Within GGA-PBEsol, Nb2 Ru1 Ta2 (I4/mmm) (remark: without LO-TO splitting) is found to have a highest zone-center phonon frequency of 254 cm⁻¹.